Simulation summary

With r2SCAN, we obtain for Ga₂Ti₂O₇ (#10) a volume of 10.8 Å³/atom.

Calculations on HfN(100) [Fm3̄m] covered by Ti₃Al(101̄0) [P6₃/mmc] with r²SCAN+rVV10 yield a work of separation of 3.18 J/m², a shortest distance across of 2.18 Å and a contact potential of 1.52 eV.